crystal & symmetry & case & method & remark & result \\
\hline
gallium mononitride & - & Ca-on-Ga substitution (Ca$_\text{Ga}$), most stable geometry for each charge state & DD-r²SCAN & not checked against measurements & lowest principal value of the elastic dipole (positive if it expands the crystal) (charge +1, Fermi level at the valence band top) 12.5 eV; middle principal value of the elastic dipole (positive if it expands the crystal) (charge +1, Fermi level at the valence band top) 17.5 eV; highest principal value of the elastic dipole (positive if it expands the crystal) (charge +1, Fermi level at the valence band top) 17.8 eV \\
α-quartz germanium(IV) oxide & No. 152 & F-H pair (F$_\text{O}$–H$_\text{i}$), most stable geometry for each charge state & DFT-r2SCAN & the pair may not be bound; not checked against measurements & lowest principal value of the elastic dipole (positive if it expands the crystal) (charge +2, Fermi level at the valence band top) -4.7 eV; middle principal value of the elastic dipole (positive if it expands the crystal) (charge +2, Fermi level at the valence band top) 0.0 eV; highest principal value of the elastic dipole (positive if it expands the crystal) (charge +2, Fermi level at the valence band top) 3.7 eV \\
beta-gallium sesquioxide & No. 12 & Re-on-Ga substitution (Re$_\text{Ga}$), most stable geometry for each charge state & DD-r²SCAN & the supercell may bias an open shell's anisotropy; not checked against measurements & lowest principal value of the elastic dipole (positive if it expands the crystal) (charge +2, Fermi level at the valence band top) 3.2 eV; middle principal value of the elastic dipole (positive if it expands the crystal) (charge +2, Fermi level at the valence band top) 5.9 eV; highest principal value of the elastic dipole (positive if it expands the crystal) (charge +2, Fermi level at the valence band top) 8.8 eV \\
aluminium nitride & - & Ge-H pair (Ge$_\text{Al}$–H$_\text{i}$), most stable geometry for each charge state & DFT-HSE06 & the pair may not be bound; not checked against measurements & lowest principal value of the elastic dipole (positive if it expands the crystal) (charge +2, Fermi level at the valence band top) 1.0 eV; middle principal value of the elastic dipole (positive if it expands the crystal) (charge +2, Fermi level at the valence band top) 1.0 eV; highest principal value of the elastic dipole (positive if it expands the crystal) (charge +2, Fermi level at the valence band top) 21.0 eV \\
ferroelectric orthorhombic hafnium(IV) oxide & - & vacancy-vacancy pair (V$_\text{Hf}$–V$_\text{O}$), most stable geometry for each charge state & DFT-HSE06 & not checked against measurements & lowest principal value of the elastic dipole (positive if it expands the crystal) (charge -2, Fermi level at the valence band top) 2.3 eV; middle principal value of the elastic dipole (positive if it expands the crystal) (charge -2, Fermi level at the valence band top) 8.5 eV; highest principal value of the elastic dipole (positive if it expands the crystal) (charge -2, Fermi level at the valence band top) 15.5 eV \\
diamond (carbon) & - & interstitial Ag (Ag$_\text{i}$), ground-state configuration along the migration path & DFT-HSE06 & the same calculation in r2SCAN missed its lab check & lowest principal value of the elastic dipole (positive if it expands the crystal) (charge +1, Fermi level at the valence band top) 43.7 eV; middle principal value of the elastic dipole (positive if it expands the crystal) (charge +1, Fermi level at the valence band top) 58.3 eV; highest principal value of the elastic dipole (positive if it expands the crystal) (charge +1, Fermi level at the valence band top) 104.6 eV \\
beta-trisilicon tetranitride & - & interstitial O (O$_\text{i}$), ground-state configuration along the migration path & DFT-HSE06 & not checked against measurements & lowest principal value of the elastic dipole (positive if it expands the crystal) (charge 0) -1.3 eV; middle principal value of the elastic dipole (positive if it expands the crystal) (charge 0) 5.8 eV; highest principal value of the elastic dipole (positive if it expands the crystal) (charge 0) 8.0 eV \\
indium gallium zinc oxide & No. 10 & Al-O pair (Al$_\text{Ga}$–O$_\text{i}$), ordered cations, ground-state configuration in each charge state & DD-r²SCAN & not checked against measurements & lowest principal value of the elastic dipole (positive if it expands the crystal) (charge +2, Fermi level at the valence band top) 2.3 eV; middle principal value of the elastic dipole (positive if it expands the crystal) (charge +2, Fermi level at the valence band top) 14.9 eV; highest principal value of the elastic dipole (positive if it expands the crystal) (charge +2, Fermi level at the valence band top) 21.3 eV \\
α-quartz silicon(IV) oxide & No. 154 & Pd-on-Si substitution (Pd$_\text{Si}$), most stable geometry for each charge state & DFT-HSE06 & the supercell may bias an open shell's anisotropy; not checked against measurements & lowest principal value of the elastic dipole (positive if it expands the crystal) (charge +1, Fermi level at the valence band top) -6.3 eV; middle principal value of the elastic dipole (positive if it expands the crystal) (charge +1, Fermi level at the valence band top) 0.1 eV; highest principal value of the elastic dipole (positive if it expands the crystal) (charge +1, Fermi level at the valence band top) 5.1 eV \\
theta-TaN & P-6m2 & Pt on Ta's site & RPBE & not checked against measurements & lowest principal value of the elastic dipole (positive if it expands the crystal) 1.1 eV; middle principal value of the elastic dipole (positive if it expands the crystal) 6.6 eV; highest principal value of the elastic dipole (positive if it expands the crystal) 6.6 eV \\
aluminium & - & Ru-vacancy pair (Ru$_\text{Al}$–V$_\text{Al}$), ground-state configuration along the migration path & DFT-r2SCAN & a rival form or path lies close; the same calculation in PBEsol missed its lab check & lowest principal value of the elastic dipole (positive if it expands the crystal) -7.1 eV; middle principal value of the elastic dipole (positive if it expands the crystal) -7.1 eV; highest principal value of the elastic dipole (positive if it expands the crystal) -6.4 eV \\
hcp Ru & P63/mmc & interstitial F, in the lowest form on its migration path & RPBE & the same calculation in PBEsol missed its lab check & lowest principal value of the elastic dipole (positive if it expands the crystal) 22.8 eV; middle principal value of the elastic dipole (positive if it expands the crystal) 22.8 eV; highest principal value of the elastic dipole (positive if it expands the crystal) 35.5 eV \\